Calculated properties

C12H16N6O2 (space group C2/c)
functional: r2SCAN+rVV10
E_hull: 168 meV atom⁻¹
atomization energy per atom: 4.76 eV/atom
mass per unit volume: 1.41 g/cc